DFT results

Compound, Case, Method, Remark, Result
a shorted capacitor of polar (Pca21) Hf0.5Zr0.5O2 (111) between Ir(111) electrodes, "6 cation planes thick, ordered alloy, fcc Ir strained to fit the film, abrupt single-domain model, polarization counted from cubic fluorite, with 1/2 O removed and 1/2 N added for each outermost cation at its top interface, at the top electrode", PBEsol on r²SCAN+rVV10 geometries, the same calculation in r2SCAN+rVV10 missed its lab check; includes any change in the interface's bonding, change in electron barrier height on polarisation reversal (pointing away from the electrode minus towards it) 0.22 eV
ferroelectric orthorhombic (Pca2_1) Hf0.5Zr0.5O2(001) sandwiched between short-circuited Si-terminated CoSi2(001) electrodes, "8 cation planes thick, ordered alloy, fluorite-type CoSi2 strained to fit the film, abrupt single-domain model, polarization counted from cubic fluorite, with 1/2 N added for each outermost cation at its top interface, at the bottom electrode", TASK on r²SCAN+rVV10 geometries, the same calculation in r2SCAN+rVV10 missed its lab check; the electrode is strained by up to 5.1%; includes any change in the interface's bonding, change in electron barrier height on polarisation reversal (pointing away from the electrode minus towards it) -0.11 eV
short-circuited Mo(110)/Hf0.5Zr0.5O2(001)/Mo(110) capacitor with a polar Pca2_1 film, "8 cation planes thick, ordered alloy, bcc Mo strained to fit the film, abrupt single-domain model, polarization counted from cubic fluorite, with Zr in place of all the outermost cations at its top interface, at the top electrode", r²SCAN+rVV10, this method missed its lab check; includes any change in the interface's bonding, change in electron barrier height on polarisation reversal (pointing away from the electrode minus towards it) -0.36 eV; effective electrode screening length (λ_eff) -0.029 Å
short-circuited W(110)/Hf0.5Zr0.5O2(001)/W(110) capacitor with a polar Pca2_1 film, "8 cation planes thick, ordered alloy, bcc W strained to fit the film, abrupt single-domain model, polarization counted from cubic fluorite, with 1 O added for each outermost cation at its top interface, at the top electrode", r²SCAN+rVV10, this method missed its lab check; includes any change in the interface's bonding, change in electron barrier height on polarisation reversal (pointing away from the electrode minus towards it) 0.63 eV; effective electrode screening length (λ_eff) 0.052 Å
short-circuited Ru(0001)/HfO2(111)/Ru(0001) capacitor with a polar Pca2_1 film, "6 cation planes thick, hcp Ru strained to fit the film, abrupt single-domain model, polarization counted from cubic fluorite, with 1/2 O removed and 1/2 N added for each outermost cation at its top interface, at the top electrode", TASK on r²SCAN+rVV10 geometries, the same calculation in r2SCAN+rVV10 missed its lab check; includes any change in the interface's bonding, change in electron barrier height on polarisation reversal (pointing away from the electrode minus towards it) 0.12 eV
shorted MIM capacitor with a wurtzite Al0.67Sc0.33N(0001) dielectric and Mo(110) electrodes, "8 cation planes thick, ordered alloy with zigzag chains of the rarer cation, bcc Mo strained to fit the film, abrupt single-domain model, with 1/3 N removed and 1/3 O added for each outermost cation at its top interface, at the bottom electrode", PBEsol on r²SCAN+rVV10 geometries, the same calculation in r2SCAN+rVV10 missed its lab check; includes any change in the interface's bonding, change in electron barrier height on polarisation reversal (pointing away from the electrode minus towards it) -0.39 eV
a shorted capacitor of wurtzite Ga0.67Sc0.33N (0001) between N-ended HfN(111) electrodes, "8 cation planes thick, ordered alloy with zigzag chains of the rarer cation, rock-salt HfN strained to fit the film, abrupt single-domain model", r²SCAN+rVV10, this method missed its lab check; an electrode reconstructed; includes any change in the interface's bonding, change in electron barrier height on polarisation reversal (pointing away from the electrode minus towards it) 1.58 eV; effective electrode screening length (λ_eff) 0.068 Å
wurtzite AlN(0001) capacitor with Ru(0001) electrodes under short-circuit boundary conditions, "8 cation planes thick, hcp Ru strained to fit the film, abrupt single-domain model, with 1/3 N removed for each outermost cation at its top interface, at the top electrode", PBEsol on r²SCAN+rVV10 geometries, the same calculation in r2SCAN+rVV10 missed its lab check; a band edge may be pinned at the Fermi level; includes any change in the interface's bonding, change in electron barrier height on polarisation reversal (pointing away from the electrode minus towards it) 1.74 eV
ferroelectric o-phase (Pca21) Hf0.5Zr0.5O2 (001) layer between two grounded O-terminated IrO2 (100) contacts, "8 cation planes thick, ordered alloy, rutile IrO2 strained to fit the film, abrupt single-domain model, polarization counted from cubic fluorite, with 1 O added for each outermost cation at its top interface, at the bottom electrode", RPBE on r²SCAN+rVV10 geometries, "the same calculation in r2SCAN+rVV10 missed its lab check; carriers spilled into the film in r2SCAN+rVV10, so barriers and fields reflect a pinned band edge, not the interface; includes any change in the interface's bonding", change in electron barrier height on polarisation reversal (pointing away from the electrode minus towards it) 1.77 eV
short-circuited Ti(0001)/Hf0.5Zr0.5O2(001)/Ti(0001) capacitor with a polar Pca2_1 film, "thickness: 8 cation planes, alloy: ordered, electrodes: hcp Ti strained to the film, model: abrupt single-domain, P reference: cubic fluorite", LDA on r²SCAN+rVV10 geometries, the same calculation in r2SCAN+rVV10 missed its lab check; includes any change in the interface's bonding, change in electron barrier height on polarisation reversal (pointing away from the electrode minus towards it) 0.45 eV
short-circuited Mo(110)/ZrO2(001)/Mo(110) capacitor with a polar Pca2_1 film, "8 cation planes thick, bcc Mo strained to fit the film, abrupt single-domain model, polarization counted from cubic fluorite, with 1 O removed for each outermost cation at its top interface, at the top electrode", r²SCAN+rVV10, this method missed its lab check; includes any change in the interface's bonding, change in electron barrier height on polarisation reversal (pointing away from the electrode minus towards it) 0.77 eV; effective electrode screening length (λ_eff) 0.072 Å
a shorted capacitor of polar (Pca21) Hf0.5Zr0.5O2 (001) between Ti-ended TiN(111) electrodes, "8 cation planes thick, ordered alloy, rock-salt TiN strained to fit the film, single domain, polarization counted from cubic fluorite, with Si in place of all the outermost cations at its top interface, at the bottom electrode", LDA on r²SCAN+rVV10 geometries, the same calculation in r2SCAN+rVV10 missed its lab check; an interface reacted; includes any change in the interface's bonding, change in electron barrier height on polarisation reversal (pointing away from the electrode minus towards it) 0.46 eV
shorted capacitor of polar (Pca21) Hf0.5Zr0.5O2 (001) on Ti-ended TiN(111) and under Ta-ended TaN(111), "8 cation planes thick, ordered alloy, rock-salt TiN and rock-salt TaN strained to fit the film, abrupt single-domain model, polarization counted from cubic fluorite, at the top electrode", PBEsol on r²SCAN+rVV10 geometries, the same calculation in r2SCAN+rVV10 missed its lab check; an electrode reconstructed; includes any change in the interface's bonding, change in electron barrier height on polarisation reversal (pointing away from the electrode minus towards it) -0.74 eV
ferroelectric orthorhombic (Pca2_1) Hf0.5Zr0.5O2(111) sandwiched between short-circuited Pt(111) electrodes, "6 cation planes thick, ordered alloy, fcc Pt strained to fit the film, abrupt single-domain model, polarization counted from cubic fluorite, with La in place of all the outermost cations and 1/2 O removed for each outermost cation at its top interface, at the top electrode", RPBE on r²SCAN+rVV10 geometries, the same calculation in r2SCAN+rVV10 missed its lab check; an electrode reconstructed; includes any change in the interface's bonding, change in electron barrier height on polarisation reversal (pointing away from the electrode minus towards it) 0.36 eV
wurtzite Al0.67Sc0.33N(0001) film sandwiched between Ti-terminated TiN(111) electrodes under short-circuit conditions, "8 cation planes thick, ordered alloy with zigzag chains of the rarer cation, rock-salt TiN strained to fit the film, abrupt single-domain model, with Sc in place of all the outermost cations at its top interface, at the bottom electrode", PBEsol on r²SCAN+rVV10 geometries, "the same calculation in r2SCAN+rVV10 missed its lab check; the electrode is strained by up to 5.6%; carriers spilled into the film in r2SCAN+rVV10, so barriers and fields reflect a pinned band edge, not the interface; includes any change in the interface's bonding", change in electron barrier height on polarisation reversal (pointing away from the electrode minus towards it) -1.22 eV
a shorted capacitor of polar (Pca21) Hf0.5Zr0.5O2 (001) between Ru(0001) electrodes, "8 cation planes thick, ordered alloy, hcp Ru strained to fit the film, abrupt single-domain model, polarization counted from cubic fluorite", RPBE on r²SCAN+rVV10 geometries, the same calculation in r2SCAN+rVV10 missed its lab check; the electrode is strained by up to 5.9%; includes any change in the interface's bonding, change in electron barrier height on polarisation reversal (pointing away from the electrode minus towards it) -0.46 eV
Pd(001) top electrode / P4mm PbTiO3(001) / SrO-terminated SrRuO3(001) bottom electrode stack under short-circuit conditions, "17 cation planes thick, ending in TiO2, cubic perovskite SrRuO3 and fcc Pd strained to fit the film, abrupt single-domain model, at the top electrode", PBEsol with a finer k-mesh on r²SCAN+rVV10 geometries, "the same calculation in r2SCAN+rVV10 missed its lab check; sensitive to spin; a band edge is near the Fermi level in r2SCAN+rVV10, so carriers may spill into the film; carriers spilled into the film in r2SCAN+rVV10, so barriers and fields reflect a pinned band edge, not the interface; includes any change in the interface's bonding", change in electron barrier height on polarisation reversal (pointing away from the electrode minus towards it) 0.85 eV
ferroelectric o-phase (Pca21) Hf0.5Zr0.5O2 (001) layer between two grounded O-terminated RuO2 (100) contacts, "8 cation planes thick, ordered alloy, rutile RuO2 strained to fit the film, abrupt single-domain model, polarization counted from cubic fluorite, with 1/2 O removed and 1/2 F added for each outermost cation at its top interface, at the top electrode", PBEsol on r²SCAN+rVV10 geometries, the same calculation in r2SCAN+rVV10 missed its lab check; an electrode reconstructed; sensitive to spin; includes any change in the interface's bonding, change in electron barrier height on polarisation reversal (pointing away from the electrode minus towards it) 0.83 eV
NiAl(110)/w-ZnO(0001)/NiAl(110) heterostructure under short-circuit boundary conditions, "monodomain ferroelectric 8 cation layers thick, CsCl-type NiAl constrained to its in-plane lattice, abrupt interfaces", RPBE on r²SCAN+rVV10 geometries, "the same calculation in r2SCAN+rVV10 missed its lab check; carriers spilled into the film in r2SCAN+rVV10, so barriers and fields reflect a pinned band edge, not the interface; includes any change in the interface's bonding", change in electron barrier height on polarisation reversal (pointing away from the electrode minus towards it) -0.98 eV
ferroelectric orthorhombic (Pca2_1) Hf0.5Zr0.5O2(111) sandwiched between short-circuited Rh(111) electrodes, "6 cation planes thick, ordered alloy, fcc Rh strained to fit the film, abrupt single-domain model, polarization counted from cubic fluorite, with 1/2 F added for each outermost cation at its top interface, at the top electrode", LDA on r²SCAN+rVV10 geometries, "the same calculation in r2SCAN+rVV10 missed its lab check; rough, as the potential in the film isn't linear; includes any change in the interface's bonding", change in electron barrier height on polarisation reversal (pointing away from the electrode minus towards it) -0.34 eV
a shorted capacitor of wurtzite Al0.67Sc0.33N (0001) between Ni(111) electrodes, "8 cation planes thick, ordered alloy with zigzag chains of the rarer cation, fcc Ni strained to fit the film, abrupt single-domain model", r²SCAN+rVV10, this method missed its lab check; includes any change in the interface's bonding, change in electron barrier height on polarisation reversal (pointing away from the electrode minus towards it) -0.07 eV; effective electrode screening length (λ_eff) -0.003 Å
a shorted capacitor of polar (Pca21) Hf0.5Zr0.5O2 (001) between Au(111) electrodes, "8 cation planes thick, ordered alloy, fcc Au strained to fit the film, abrupt single-domain model, polarization counted from cubic fluorite", PBEsol with a finer k-mesh on r²SCAN+rVV10 geometries, the same calculation in r2SCAN+rVV10 missed its lab check; an electrode reconstructed; includes any change in the interface's bonding, change in electron barrier height on polarisation reversal (pointing away from the electrode minus towards it) -0.10 eV